First-principles data

- InAl3Sb4 (R3m), (11-20) surface plane, 11.1 Å film: N12 (remark: doubtful: it includes the strain energy of another functional's geometry) specific surface energy 0.5 J/m2
- Cs2IrOCl5 (Cmcm), (001) surface plane, 17.3 Å film: SevenNet-0 (machine-learned potential) specific surface energy 0.1 J/m2
- TaMoO4 (I41md), (100) surface, 3.4 Å film: DFT-r2SCAN specific surface energy 1.5 J/m2
- PtCu (I41/amd), (001) surface plane, 15.2 Å film: PET-OMat-S (machine-learned potential) specific surface energy 1.8 J/m2
- TiRuFeGe (F-43m), (110) surface plane, 8.3 Å film: DFT-PBEsol specific surface energy 2.5 J/m2
- U2SbN2 (I4/mmm), (100) surface plane, 3.8 Å film: PBEsol+D3(BJ)-ATM specific surface energy 1.9 J/m2
- KAu3Sn3 (Pmmn), (010) surface plane, 11.5 Å film: DFT-PBEsol specific surface energy 0.6 J/m2
- BaCa6 (R-3), (10-10) surface plane, 9.5 Å film: MACE-MPA-0 (machine-learned potential) specific surface energy 0.4 J/m2
- V4Fe5Al (P4/mmm), (110) surface plane, 8.0 Å film: DFT-PBEsol specific surface energy 2.7 J/m2
- TaNb2W3 (P4/mmm), (110) surface plane, 9.1 Å film: DFT-r2SCAN specific surface energy 2.9 J/m2
- Mn2Ga5 (P4/mbm), (100) surface plane, 13.0 Å film: DFT-PBEsol specific surface energy 1.4 J/m2
- Sr2SnO2S2 (C2/m), (010) surface, 5.7 Å film: DFT-r2SCAN specific surface energy 0.9 J/m2
- Sc5NO5 (C2/m), (100) surface, 9.4 Å film: DFT-r2SCAN specific surface energy 2.6 J/m2
- NbZnGa (P4/nmm), (100) surface plane, 9.2 Å film: optB86b-vdW (remark: doubtful: it includes the strain energy of another functional's geometry) specific surface energy 2.1 J/m2
- TaNb6 (I4/mmm), (100) surface, 6.5 Å film: DFT-PBEsol (remark: doubtful: the cells may differ in a second way, such as a distortion that only some of them made, so their differences needn't come from the stated change) specific surface energy 2.8 J/m2
- Ba5AgZn4 (P4/mmm), (110) surface plane, 8.5 Å film: DFT-HSE06 (remark: doubtful: it includes the strain energy of another functional's geometry) specific surface energy 0.4 J/m2